Zr3B4 in Immm | LDA (remark: doubtful: it includes the strain energy of another functional's geometry) | E_f: -0.88 eV per atom
La2SrO4 in No. 227 | HSE06 | calculated direct band gap: 5.143 eV
Zn4SbPN6 in No. 8 | PBEsol | E_f: -0.19 eV per atom
PbCs2Cl2At2 in No. 139, -2% [110] uniaxial strain | r2SCAN | minimum optical phonon frequency ω_min at the Γ point (imaginary modes negative): 21.49 cm-1 | average ε∞: 3.696 | isotropically averaged refractive index n(λ → ∞): 1.923
Bi2GaInS2 in No. 8, applied [001]–[010] shear of +3.38% | r2SCAN+D3(BJ) | minimum optical phonon frequency ω_min at the Γ point (imaginary modes negative): 44.22 cm-1
Au (gold) in No. 166 | LDA | N(E) within ~0.2 eV of EF: 0.301 states/eV per atom | average Fermi velocity: 12.55 10⁵ m/s
TiGeO4 in No. 119, +1.2% biaxial strain parallel to (001) | rev-vdW-DF2 | mean atomic volume: 11.5 Å3/atom
K2Li2SeS in Imma | LDA (remark: doubtful) | hole conductivity effective mass (directional harmonic mean): 0.949 m0
TiLa2MgO6 in No. 12 | r2SCAN | E_f: -3.63 eV per atom
Ac2Lu2Te5S in Cm, -1.6% biaxial strain in the (010) plane | optB86b-vdW (remark: doubtful: the gap is so narrow that the bands may be crossed or inverted) | calculated direct band gap: 0.661 eV
Sr2AuBiO6 in C2/m | r2SCAN | minimum optical phonon frequency ω_min at the Γ point (imaginary modes negative): 80.06 cm-1 | average ε∞: 4.952 | isotropically averaged refractive index n(λ → ∞): 2.225
Fe3Zr8Ge in No. 89 | PET-OMat-S (machine-learned potential) (remark: doubtful: it relaxed to a cell whose proportions differ from the given one's by over 8%) | E_f: -0.25 eV per atom
Bi3Li12Sb in No. 221 | PBEsol | hole conductivity effective mass (directional harmonic mean): 0.229 m0 | Hill-averaged shear modulus GH: 24.50 GPa | VRH-averaged elastic modulus E: 58.20 GPa | largest normal-mode wavenumber at the simulation cell's Brillouin-zone center: 379.1 cm-1 | ΔE_mix vs. Fm-3m Li3Sb and Fm-3m Li3Bi: 1.082 meV per atom | Poisson's ratio from the Hill-averaged bulk and shear moduli: 0.188
TiNi2P2 in P-3m1 | mBEEF | E_f: -0.77 eV per atom
KRb2CsH4 in No. 65 | r2SCAN (remark: without LO-TO splitting) | ω_max(Γ): 747 cm-1
InSiCN in P3m1 | LDA | C13: 87.34 GPa | C33: 447.6 GPa | C44: 77.50 GPa | Poisson's ratio from the Hill-averaged bulk and shear moduli: 0.261 | calculated Vickers hardness (empirical relation): 15.76 GPa | polycrystalline P-wave velocity: 7.507 km/s